{"compound": "Sc(Me-amd)3 adsorbed on Al/Sc-terminated Al3Sc(111) precovered with 2.5 CH3CH(CH2)CH3 per nm²", "system": "2.03 nm² cell, Me-amd: N,N'-dimethylacetamidinate", "method": "rev-vdW-DF2", "shortest Sc-Al distance (adsorbate Sc, surface Al) [Å]": 2.96, "shortest Sc-Sc bond length at the adsorbate/surface interface [Å]": 3.59, "shortest N-Sc distance (adsorbate N, surface Sc) [Å]": 2.29, "shortest N-Al distance (adsorbate N, surface Al) [Å]": 2.06, "maximum Sc–N bond distance in the adsorbate [Å]": 2.42, "maximum C–N bond distance in the adsorbate [Å]": 1.47}
{"compound": "an O vacancy holding one H in amorphous In-Zn oxide (In:Zn = 5:1)", "system": "Fermi level at the conduction band minimum, against ½O2 and ½H2", "method": "HISS", "remark": "a learned potential made the glass; not checked against measurements; some of its traps are shallow in r2SCAN, and may ionise in a larger cell; at some sites another trap is over 1 eV lower", "standard deviation of the formation energy over sites, charge state -1 [eV]": 0.56}
{"compound": "a Si dangling bond (backed by two N and one O) near the interface of Si4O5N2 on Si(001)", "system": "1.9 Å into the amorphous Si4O5N2 from interface 1, total charge 0, reaction: Si-Cl + H2O → Si-OH + HCl", "method": "r2SCAN + transition-state theory with a kT/h prefactor", "remark": "one path at one site in one model; more than one step, with one saddle converged; not checked against measurements", "log10(k_forward [s⁻¹]), ZPE included, at 125 °C": -8.9, "log10(k_forward [s⁻¹]), ZPE included, at 400 °C": 0.2, "log10 of the reverse-reaction rate per second with zero-point vibrational energy correction, 125 °C": -15.1, "log10 of the reverse-reaction rate per second with zero-point vibrational energy correction, 400 °C": -3.4}
{"compound": "reaction SiH3N(CH3)2* → SiH2N(CH3)2* + H* on Si-terminated IrSi(011) (axes b < a < c) precovered with 3.8 N(CH3)2 per nm²", "system": "1.57 nm² surface supercell", "method": "RPBE//rev-vdW-DF2", "remark": "the layer rearranges into a higher form than its reference, and a lower one may exist; it may split as it lands; the reactant is unbound in this method, so this means little", "activation barrier relative to the adsorbed reactant [eV]": 0.34}
{"compound": "polar Pca2₁ phase of Hf0.5Zr0.5O2 with 6.25 cat.% Ca and 12.5 cat.% Ta", "system": "0 GPa, one Hf13Zr13Ta4Ca2O64 quasirandom supercell, spatially uniform +P to −P switching, tetragonal pathway", "method": "r2SCAN+rVV10", "remark": "this method missed its lab check; the tetragonal structure is distorted; real films switch at far lower fields", "intrinsic coercive field from the maximum slope of the switching path, forward [MV/cm]": 12.9, "Ec,int from the path's maximum slope, backward direction [MV/cm]": 11.5}
{"compound": "cubic IrAl", "space_group": "Pm-3m, #221", "system": "bound Ar–vacancy pair, with the vacancy on the Ir site,, 8 Al and 6 Ir around the argon atom", "method": "RPBE on rescaled r2SCAN geometries", "remark": "not checked against measurements; the real crystal is probably full of vacancies, unlike this ideal one; the small cell strains the interstitial, raising its energy", "vacancy trapping energy of interstitial argon neglecting zero-point energy (positive when trapping is favorable) [eV]": 6.57, "vacancy trap binding energy for the argon interstitial (attraction positive, r2SCAN ZPVE included) [eV]": 6.59}
{"compound": "excess Ge atom dissolved in porous OSG (SiCOH) at two methyl groups per three Si", "system": "mean over the most stable site of each cell", "method": "PBEsol on r2SCAN geometries", "remark": "not checked against measurements; the glass is a bond-switching model", "(+2/0) level relative to the valence band maximum [eV]": 1.51}
{"compound": "gaseous NbF4", "system": "name: niobium tetrafluoride", "method": "G0W0@ωB97X-D3(BJ)//ωB97X-D3(BJ)", "remark": "not checked against measurements", "binding energy of the occupied level numbered 1 from the HOMO, degenerate sets counted once [eV]": 8.9, "binding energy of the occupied level numbered 2 from the HOMO, degenerate sets counted once [eV]": 15.4, "binding energy of the occupied level numbered 3 from the HOMO, degenerate sets counted once [eV]": 15.7, "binding energy of the occupied level numbered 4 from the HOMO, degenerate sets counted once [eV]": 16.1, "binding energy of the occupied level numbered 5 from the HOMO, degenerate sets counted once [eV]": 16.8, "binding energy of the occupied level numbered 6 from the HOMO, degenerate sets counted once [eV]": 17.5}
{"compound": "diamond cubic Si", "space_group": "Fd-3m", "system": "Se on Si's site next to a vacancy of Si, in its lowest form at each charge", "method": "r2SCAN", "remark": "the spin is unsure", "Ω_rel at q = 0 [Å3]": -9.5, "slope of the defect formation energy versus biaxial strain in the (001) plane (tensile positive) for charge state 0 [meV/%]": 72, "dE_f/dε for uniaxial stress ∥ [110] (ε > 0 in tension, q = 0, min. over orientations) [meV/%]": 2, "maximum ∂E_form/∂ε over orientations, uniaxial tension along [110] with lateral relaxation, charge state 0 [meV/%]": 66}
{"compound": "clean MgO(100) slab", "system": "N atom (bonded to 2 C and Hf, and to Mg of the surface; one of 3 alike) of intact adsorbed Hf(NEtMe)4, adsorbed at a surface density of 0.71 × 10¹⁴ per cm²", "method": "PBEsol ΔSCF on r2SCAN+rVV10 geometries", "remark": "its lab check passed, but had no case like this", "BE(N 1s) relative to E_vac of the surface prior to adsorption (single-line experimental calibration) [eV]": 402.46}
{"compound": "amorphous In-Ga-Zn oxide (In:Ga:Zn = 2:1:3)", "system": "In atom (bonded to 6 O; 3.93 Å from the defect) at an O vacancy holding one H (charge +1; as H on metal; the missing O was bonded to 1 Ga and 3 Zn; nearest metals Zn at 1.8 Å, Zn at 2.0 Å, Zn at 2.3 Å, Ga at 2.9 Å and Zn at 3.4 Å)", "method": "HSE06 on r2SCAN geometries", "remark": "such values missed their lab check, which had only other elements; a learned potential made the glass", "¹¹⁵In nuclear quadrupole coupling constant (C_Q) [MHz]": -381}
{"compound": "single Ge atom adsorbed on clean GaN(10-10)", "method": "HSE06+D3(BJ)//r2SCAN+rVV10", "remark": "not checked against measurements; the adatom is metastable, as it's lower once it enters or rearranges the surface", "E_ads (vs. isolated atom, negative = bound) [eV]": -3.105}
{"compound": "zinc-blende GeSi", "space_group": "F-43m", "system": "Rh on Ge's site, ordered model, neutral, 1 unpaired electron, 1e20 defects/cm³", "method": "HSE06 (partly with r2SCAN force constants) + T-matrix and Boltzmann transport", "remark": "the same calculation in r2SCAN missed its lab check; leaves out scattering by the defect's spin or reorientation; rough, as its electronic state depends on the k-points; the real, disordered material conducts heat much less well", "κph at T = 200 K [W/(m·K)]": 35.7, "κph at T = 400 K [W/(m·K)]": 26.3, "κph at T = 600 K [W/(m·K)]": 21.5}
{"compound": "NbOI2-type monolayer of NbOClI (Cl above, I below)", "system": "relaxed from a polar initial structure", "method": "r2SCAN", "remark": "not checked against measurements", "E_VBM − E_vac (top side) [eV]": -6.353, "conduction band minimum relative to the top vacuum level [eV]": -5.278}
{"compound": "LiF in its bulk form", "space_group": "Fm-3m", "system": "etch reaction LiF(s) + CF3COOH(g) → Li(CF3COO)(g) + HF(g)", "method": "ωB97M-V//r2SCAN+rVV10", "remark": "only r2SCAN+rVV10 has a lab check's verdict", "overall energy of reaction per atom etched [eV]": 2.31}
{"compound": "Zr", "space_group": "P63/mmc", "system": "Co on Zr's site at the I2 stacking fault on (0001)", "method": "RPBE on r2SCAN geometries", "remark": "not checked against measurements; a lower structure may be missing", "E_seg at the site nearest the fault plane, negative for binding [eV]": 0.066, "segregation energy at the lowest-energy site near the fault (negative = bound) [eV]": -0.130}
{"compound": "cubic BAs", "space_group": "F-43m", "system": "Cr on B's site, net spin 2 μB at charge +1 and 3 μB at charge 0", "method": "DD-r2SCAN", "remark": "may be a broken-symmetry spin state; such values missed their lab check", "emission linewidth at 0 K for electron capture by the +1 charge state [eV]": 0.12, "full width at half maximum of the emission band at 0 K for hole capture at charge 0 [eV]": 0.13}
{"compound": "polar orthorhombic hafnium dioxide", "space_group": "Pca21, #29", "system": "tantalum at the hafnium position, charge -2, spin 1/2, about C1 symmetry, nucleus: Hf with 7 O at 2.07 to 2.21 Å, 3.51 Å from the atom with the most spin", "method": "DD-PBE0 on HSE06 geometries", "remark": "hardly checked against measurements for such a metal; this charge is never the stable one; the electron may be partly the host's own; the isotropic part lacks core polarization", "isotropic hyperfine coupling constant of ¹⁷⁷Hf [MHz]": 6.66, "axial part (A∥ − A_iso)/2 of the ¹⁷⁷Hf hyperfine tensor [MHz]": -0.28}
{"compound": "amorphous indium gallium zinc oxide with an atomic ratio of In:Ga:Zn = 1:4:1", "system": "O atom (bonded to 3 Ga; 2.30 Å from the defect) at an O vacancy with one H 2.0 Å away (charge -1; as H on metal; the missing O was bonded to 1 In and 2 Ga; the metals nearest to the vacant site are Ga at 1.5 Å, In at 1.6 Å, Ga at 2.3 Å, Ga at 3.3 Å and Zn at 3.6 Å)", "method": "LAK on r2SCAN geometries", "remark": "such values missed their lab check; a learned potential made the glass; metals trap two of the electrons, and in HSE06 such forms are almost never as stable as charge +1", "electric quadrupole coupling constant C_Q of the O-17 nucleus [MHz]": 6.85}
{"compound": "indium zinc oxide (amorphous, 1 In per 3 Zn)", "system": "O atom (neighbours Zn at 1.90 Å (which has 4 O), Zn at 2.01 Å (4 O), Zn at 2.02 Å (4 O), In at 2.08 Å (5 O); 2.39 Å from the defect) at an O vacancy (charge +2; the missing O was bonded to 2 In and 2 Zn; nearest metals Zn at 2.1 Å, Zn at 2.5 Å, In at 2.5 Å, Zn at 2.9 Å and In at 2.9 Å)", "method": "HSE06 on r2SCAN geometries", "remark": "such values missed their lab check; a learned potential made the glass; includes a lasting rearrangement of the glass", "electric quadrupole coupling constant C_Q of the O-17 nucleus [MHz]": -2.32, "quadrupolar asymmetry parameter ηQ": 0.20}
{"compound": "β-Si3N4(0001) passivated by 6.0 NH2 and 6.0 NH per nm²", "system": "etch step (*N)2Si(OH)2 + H2O(g) + NH3(g) → (*N)Si(OH)3 + *NH + NH3(g) (H2O breaking the Si-N back bond, with NH3 as the proton's relay; once the site has reacted with 1 H2O; the site also has a dative bond to *NH2), surface unit cell of 1.50 nm²", "method": "ωB97M-V//r2SCAN+rVV10 with a CCSD(T) cluster correction", "remark": "r2SCAN+rVV10 missed its lab check on barriers; a barrierless path may exist; a higher saddle may lie on the way; a lower path may exist; other bonds change too; the saddle covers only a later part of the step", "energy barrier from the adsorbed state [eV]": 2.74, "TS energy relative to separated reactants [eV]": 1.82}
{"compound": "gas-phase silylation MoHCp(CO)3 + SiH4 → MoH(SiH3)(CO)3 + CpH", "method": "PW6B95-D3(BJ)//ωB97X-D3(BJ)", "remark": "not checked against measurements; a species has a lower, rearranged form; an atom bridges the metal and another atom in the product", "ΔH_rxn at 298 K [kJ/mol]": 240.6}
{"compound": "amorphous Ga-Zn oxide (Ga:Zn = 1:1)", "system": "Zn atom (bonded to 4 O; 2.42 Å from the defect) at an O vacancy with one H 2.2 Å away (charge -1; as H on metal; the missing O was bonded to 1 Ga and 3 Zn; the metals nearest to the vacant site are Ga at 1.5 Å, Zn at 1.7 Å, Zn at 1.8 Å, Zn at 2.0 Å and Ga at 3.3 Å)", "method": "r2SCAN", "remark": "not checked against measurements; a learned potential made the glass; metals trap two of the electrons; without the cell's charged background, about 0.2 eV higher per unit of positive charge; with the core hole its sign may differ", "Zn 1s XPS binding energy shift (initial-state approximation) referenced to the mean of all Zn sites in the defect-free film [eV]": 0.23, "ΔEB(Zn 1s, initial state) with respect to the same site in the defect-free cell [eV]": -0.08}
{"compound": "freestanding ZnO thin film with (0001) orientation and 6 cation layers derived from the wurtzite structure (P63mc)", "system": "2×2 supercell, 1 Cl⁻ adsorbed on the positive surface and as many H⁺ on the negative surface per 36 Å² cell", "method": "LDA on r2SCAN+rVV10 geometries", "remark": "not checked against measurements; unsure, as the film's gap is nearly or fully closed in r2SCAN+rVV10; includes the effect of the field from its faces' net charge", "slab energy in excess of the bulk crystal and free HCl at 0 K, divided by the total area of both surfaces [J/m²]": 0.739, "total energy referenced to the bulk P63mc wurtzite crystal and isolated HCl molecules (T = 0 K) [meV per cation]": 139.0}
{"compound": "otherwise uncovered (110) surface of GaP", "system": "reaction C2H5* → C2H5(g) (desorption of a radical) at a surface Ga atom, nothing adsorbed on one neighboring P, simulation cell of 1.25 nm²", "method": "r2SCAN+rVV10", "remark": "not checked against measurements", "calculated desorption energy [eV]": 1.09}
{"compound": "fluorinated (111)-oriented bixbyite In2O3 surface with 3.4 μ-F per nm²", "system": "surface In atom (bonded to 4 O and F, and to Cl of the adsorbate; 1.2 Å below the adsorbate-free surface's top heavy atom) beside reacted SiMe3Cl (split into C3H9FSi (with F from the slab, with no bond to the surface) and Cl (on In)), adsorbed at a surface density of 0.56 × 10¹⁴ per cm²", "method": "PBEsol ΔSCF on r2SCAN+rVV10 geometries", "remark": "its lab check passed, but had no case like this; other products may be lower", "In 3d5/2 chemical shift referenced to the substrate's own In 3d5/2 line [eV]": 0.52}
{"compound": "interstitial N atom beneath the NbSi2(10-12) surface with Si termination", "system": "weakest-bound of 10 N_ads per cell (9.8 nm⁻²) taken to its lowest-energy N_sub site ≤ 2.15 Å deep, the rest remaining N_ads", "method": "RPBE on rescaled rev-vdW-DF2 geometries", "remark": "the same calculation in rev-vdW-DF2 missed its lab check on pure metals; the layer reconstructs the surface, and other reconstructions may be lower", "E_rel with respect to N_ads [eV]": -0.14}
{"compound": "gas-phase formation of Co(SiCl3)Cl and HCl from CoCl2 and SiHCl3 by silylation", "method": "transition-state theory with Eckart tunneling on ωB97M-V//ωB97X-D3(BJ)", "remark": "not checked against measurements", "decadic logarithm of the reaction rate constant in cm³ per molecule per second at 100 °C in the high-pressure limit": -31.9, "decadic logarithm of the reaction rate constant in cm³ per molecule per second at 200 °C in the high-pressure limit": -27.9, "decadic logarithm of the reaction rate constant in cm³ per molecule per second at 300 °C in the high-pressure limit": -25.3, "decadic logarithm of the reaction rate constant in cm³ per molecule per second at 400 °C in the high-pressure limit": -23.4}
{"compound": "adsorbate-free Pt(111)", "system": "surface Pt atom (bonded to 9 Pt, and to Cl of the adsorbate; 0.1 Å above the adsorbate-free surface's top heavy atom) beside intact adsorbed MoO2Cl2, adsorbed at a surface density of 0.94 × 10¹⁴ per cm²", "method": "r2SCAN+rVV10", "remark": "partly dissociated, with a bond stretched by over 18%", "smallest bond length d(Pt–Pt) [Å]": 2.76, "longest Pt–Pt bond length [Å]": 2.85, "platinum–chlorine bond distance to the adsorbate [Å]": 2.34}
{"compound": "the reaction Al(C2H5)2(Cp)* → Al(C2H5)(Cp)* + C2H5* on Al-terminated NiAl(100)", "method": "rev-vdW-DF2", "aluminum-carbon distance in the activated complex (bond being broken) [Å]": 3.60, "magnitude of the imaginary vibrational wavenumber at the saddle point, slab kept rigid [1/cm]": 123, "ZPE correction to Ea,fwd [eV]": -0.05}
{"compound": "hexagonal lanthanum(III) oxide", "system": "cobalt at the lanthanum position, charge +2, spin 3, about Cs symmetry, nucleus: La with 7 O at 2.32 to 2.77 Å, 3.38 Å from the atom with the most spin, mean of 2 alike", "method": "r2SCAN on HSE06 geometries", "remark": "a lower, rearranged state exists", "site spin magnetisation (Voronoi-cell integration) [electrons]": 0.001}
{"compound": "single Ge atom adsorbed on clean orthorhombic NiSi(010) (Pnma axes, b shortest)", "method": "rev-vdW-DF2", "remark": "the same calculation in r2SCAN+rVV10 missed its lab check on barriers; probably depends on the cell's size; the thin slab distorts; the surface is metastable, as it has a lower form", "activation energy for adatom hopping along the easiest direction [eV]": 0.711, "adatom migration barrier for hopping in the second most favorable direction [eV]": 0.833}